Formula; Space group; Method; Result
Mo4W2TaTi2; C2/m; r²SCAN; "mean Bader charge (Ti) 1.18 e; mean Bader charge (Ta) 0.57 e; mean Bader charge (W) -0.59 e; mean Bader charge (Mo) -0.44 e"
Au2Pt5La5; C2/m; r²SCAN; "mean Bader charge (La) 1.59 e; mean Bader charge (Pt) -1.25 e; mean Bader charge (Au) -0.85 e"
MnMgAgCl6; P-31c; r2SCAN+U; "mean Bader charge (Ag) 0.79 e; mean Bader charge (Mg) 1.74 e; mean Bader charge (Mn) 1.55 e; mean Bader charge (Cl) -0.68 e"
SnIn3Ba2; Pmm2; r²SCAN; "mean Bader charge (Ba) 1.27 e; mean Bader charge (In) -0.55 e; mean Bader charge (Sn) -0.88 e"
Mn2Sr2BaSi4O14; C2; r2SCAN+U; "mean Bader charge (Ba) 1.66 e; mean Bader charge (Sr) 1.67 e; mean Bader charge (Mn) 1.85 e; mean Bader charge (Si) 3.31 e; mean Bader charge (O) -1.57 e"
Ba(C2H2O4)(C2O4)·2H2O; C2/c; r2SCAN+rVV10; "mean Bader charge (Ba) 1.73 e; mean Bader charge (H) 0.63 e; mean Bader charge (C) 1.75 e; mean Bader charge (O) -1.25 e"
Co12LaB6; R-3m; r²SCAN; "mean Bader charge (La) 1.64 e; mean Bader charge (Co) 0.06 e; mean Bader charge (B) -0.39 e"
C8H12CuN18O6; P-1; r2SCAN+rVV10; "mean Bader charge (Cu) 1.22 e; mean Bader charge (C) 0.57 e; mean Bader charge (O) -0.58 e; mean Bader charge (N) -0.30 e; mean Bader charge (H) 0.25 e"